Calculated properties

[GGA-PBE] Sc₂InAl₃N₆ (Amm2, no. 38), neutral Sc vacancy (VSc) (site 1 of 2), 24-atom cell: mean radial displacement of the defect's first coordination shell (positive outward) = 0.074 Å, largest host-atom relaxation distance = 0.216 Å
[GGA-PBE] (100)-oriented FeNiB₂ surface (Pmn2₁, no. 31), 4.6 Å film (remark: doubtful): E_vac − EF = 5.2 eV
[LDA+U] CdHgZnS₃ (P3m1, no. 156), In atom occupying a Zn lattice site (InZn), under +2% of biaxial strain in the (0001) plane (on the ordered crystal's own axes), 1 in 4: calculated energy gap between occupied and unoccupied states = 0.000 eV
[SevenNet-0 (machine-learned potential)] (100)-oriented LaCu₂Ge₂ surface (I4/mmm, no. 139), 6.3 Å film: E_surf = 1.0 J m⁻²